[DFT-r2SCAN] amorphous SiO2 covered by BeFe (remark: a learned potential made the glass): EWF = 3.91 eV, vacuum work function of the electrode cleaved from the insulator = 4.28 eV, unrelaxed work of separation = 1.02 J m-2
[r²SCAN with HSE06 band edges] TaSi2 in contact with InGaP2 (001) (remark: this method failed a lab check: a barrier's change between two contacts on one III–V crystal; this method failed a lab check: a barrier's change between two nitrides or other such compounds on Si or Ge): electron barrier height = 0.858 eV, hole barrier height = 0.875 eV
[DFT-r2SCAN] molybdenum mononitride(10-11) surface [P63/mmc, hexagonal]: work function = 4.55 eV [measured: MoN (phase not stated): work function 5.33 eV (capacitor top electrode material)]
[DFT-r2SCAN] Nb3GaC [Pm-3m]: calculated band gap = 0.00 eV
[r²SCAN+rVV10 with HSE06 band edges] AlInAs2 (001) [zincblende (100)] on a SnO (001) substrate: valence band discontinuity ΔEv (positive if higher in the film) = -0.204 eV, conduction band discontinuity ΔEc (positive if higher in the film) = 0.952 eV
[r²SCAN+rVV10] TiN (100) on LuN (100) (remark: this method failed a lab check: work of separation): work of separation (WoS) = 0.914 J m-2
[r²SCAN+rVV10] Ir2P (110) on tetragonal PbTiO3 (100): minimum atom–atom distance between film and substrate = 2.11 angstrom, interfacial dipole energy = 0.488 eV
[r²SCAN with HSE06 band edges] K in contact with Ge (111): electron barrier height = 0.791 eV, hole barrier height = -0.139 eV
[r²SCAN+rVV10] Ti5Se4 (100) on GaAs (110) (remark: this method failed a lab check: work of separation): work of separation (WoS) = 0.454 J m-2
[a dielectric-dependent hybrid with spin–orbit coupling] SrHf0.5Ge0.5O3/LaAlO3 on LSAT(001) (remark: this method failed a lab check: barrier for electrons): conduction band discontinuity ΔEc (positive if higher in the second layer) = -1.32 eV
[r²SCAN+rVV10 with HSE06 band edges] CuAl (10-1) on top of SrO (100) (remark: this method failed a lab check: a barrier's change between two metals on one substrate): electron barrier height = 1.32 eV, hole barrier height = 3.45 eV
[r²SCAN+rVV10 with HSE06 band edges] InGaP2 (112) [zincblende (110)] on a TlBr (110) substrate: valence band discontinuity ΔEv (positive if higher in the film) = 1.18 eV, conduction band discontinuity ΔEc (positive if higher in the film) = 1.11 eV
[r²SCAN+rVV10] NiGe (001) on BeSe (100) (remark: this method failed a lab check: work of separation): work of separation (WoS) = 1.12 J m-2
[r²SCAN+rVV10] Ni3P (110) on Cu (110), fit 3: work of separation (WoS) = 2.92 J m-2, minimum atom–atom distance between film and substrate = 2.25 angstrom, work function of the film minus that of the substrate = 0.358 eV
[DFT-HSE06] chalcopyrite cadmium silicon arsenide [I-42d, tetragonal]: assured valence-band density of states effective mass at the HSE06 level = 0.29 m_e
[r²SCAN+rVV10] BaSnO3 (100) on As2Te3 (100): work of separation (WoS) = 0.306 J m-2, minimum atom–atom distance between film and substrate = 3.06 angstrom, interfacial dipole energy = 0.718 eV
[r²SCAN+rVV10 with HSE06 band edges] WC (10-10) on top of SrS (100) (remark: this method failed a lab check: a barrier's change between two metals on one substrate): electron barrier height = 1.82 eV, hole barrier height = 1.60 eV
[r²SCAN+rVV10] InSbS3 (001) on Mg3P2O8 (011): work of separation (WoS) = 0.293 J m-2, minimum atom–atom distance between film and substrate = 2.27 angstrom, interfacial dipole energy = -0.323 eV
[r²SCAN+rVV10] MoC (10-10) on SrCuAs (10-10) (remark: this method failed a lab check: work of separation): work of separation (WoS) = 1.67 J m-2
[r²SCAN+rVV10 with HSE06 band edges] orthorhombic perovskite BaTiO3 (100) on a BaSnO3 (100) substrate: valence band discontinuity ΔEv (positive if higher in the film) = 0.272 eV, conduction band discontinuity ΔEc (positive if higher in the film) = 1.20 eV
[HSE06 with r²SCAN's spin-orbit shift] Ca(OH)2/W0.5Mo0.5S2 heterobilayer: calculated band gap Eg of the bottom layer = 2.05 eV, calculated band gap Eg of the top layer = 5.13 eV
[r²SCAN+rVV10] PtCoO2 (01-12) on WSi2 (101): work of separation (WoS) = 2.53 J m-2, minimum atom–atom distance between film and substrate = 1.72 angstrom, work function of the film minus that of the substrate = -0.200 eV
[r²SCAN with HSE06 band edges] amorphous ZrO2 covered by Ir3Zr (remark: a learned potential made the glass; doubtful): hole barrier height = 3.54 eV
[r²SCAN+rVV10] Co(0001) on In2O3(110) (bixbyite structure): interfacial distance = 1.53 angstrom